Simulation summary

germanium monoxide (GeO) (#29) was studied in r2SCAN+rVV10, where its lattice parameter a equals 5.054 Å, its lattice constant b equals 5.268 Å and its c lattice constant equals 4.740 Å.
Within DFT-r2SCAN, CaPbS2 (P4/mmm) is found to have a lattice parameter a of 4.145 Å, a c lattice constant of 5.852 Å, a mass density of 5.142 g/cm³, a mean nearest-neighbour (NN) spacing of 2.926 Å and a mean separation ⟨d⟩ between sulfur and its 6 closest neighbors of 2.929 Å.
The point defect Zr_Sr in SrCu2O2 (#141) (substitution level 1/6) was studied in DFT-r2SCAN, where its lattice parameter a equals 5.491 Å, its c lattice constant equals 9.655 Å, its average nearest-neighbor distance at the 6-coordinate dopant site equals 2.143 Å and its volumetric strain based on volume per atom equals -0.372 %.
Ba2Al (C2/m) was studied in DFT-r2SCAN, where its lattice parameter a equals 18.46 Å, its lattice constant b equals 4.622 Å, its c lattice constant equals 7.103 Å, its mass density equals 3.374 g/cm³, its mean nearest-neighbour (NN) spacing equals 3.255 Å and its interaxial angle β in the conventional cell equals 101.5 °.
The point defect Se_Sb in Ba2HgSbBi (#36) (substitution level 1/6) was studied in DFT-r2SCAN, where its lattice parameter a equals 4.987 Å, its lattice constant b equals 18.86 Å, its c lattice constant equals 8.310 Å, its average nearest-neighbor distance at the 2-coordinate dopant site equals 3.361 Å and its volumetric strain based on volume per atom equals -0.293 %.
SrMg6Ge2 (P4/mmm) was studied in DFT-r2SCAN, where its lattice parameter a equals 4.476 Å and its c lattice constant equals 10.37 Å.
Within DFT-r2SCAN, the point defect Ge_In (site 4 of 5) in In7GaP6Sb2 (#8) (substitution level 1/14) is found to have a lattice parameter a of 8.545 Å, a lattice constant b of 8.479 Å, a c lattice constant of 11.90 Å, an average nearest-neighbor distance at the 4-coordinate dopant site of 2.510 Å and a volumetric strain based on volume per atom of -0.627 %.
Within DFT-r2SCAN, BaCaCoN2 (#12) is found to have a lattice parameter a of 12.38 Å, a lattice constant b of 4.952 Å, a c lattice constant of 8.270 Å, a mass density of 4.581 g/cm³, a mean nearest-neighbour (NN) spacing of 2.120 Å and an interaxial angle β in the conventional cell of 130.9 °.
Ge3C2 (#44) was studied in DFT-r2SCAN, where its lattice parameter a equals 3.357 Å, its lattice constant b equals 17.05 Å, its c lattice constant equals 4.779 Å, its mass density equals 5.875 g/cm³, its mean nearest-neighbour (NN) spacing equals 2.031 Å and its min. internuclear distance equals 1.986 Å.
Within DFT-r2SCAN, Hf4InTe8 (#166) is found to have a lattice parameter a of 8.019 Å and a c lattice constant of 24.34 Å.
Within DFT-r2SCAN, SrPt2In2 (#12) is found to have a lattice parameter a of 10.57 Å, a lattice constant b of 4.468 Å, a c lattice constant of 5.307 Å, a mass density of 9.825 g/cm³, a mean nearest-neighbour (NN) spacing of 2.802 Å and an interaxial angle β in the conventional cell of 107.4 °.
Within DFT-r2SCAN, the point defect K_Sr in strontium yttrium oxide (SrY2O4) (#141) (substitution level 1/4) is found to have a lattice parameter a of 6.947 Å, a c lattice constant of 9.816 Å, an average nearest-neighbor distance at the 4-coordinate dopant site of 2.525 Å and a volumetric strain based on volume per atom of 1.317 %.